amorphous InGaZnO4, In atom (bonded to 6 O; 3.81 Å from the defect) at an O vacancy holding one H (charge -1; as H on metal; the missing O was bonded to 3 In and 1 Ga; nearest metals In at 2.1 Å, In at 2.3 Å, Ga at 2.4 Å, In at 2.6 Å and Ga at 3.7 Å) by r2SCAN (remark: such values missed their lab check, which had only other elements; a learned potential made the glass; metals trap two of the electrons, and in HSE06 such forms are almost never as stable as charge +1) => quadrupole coupling C_Q of ¹¹⁵In 154 MHz, field-gradient asymmetry η 0.66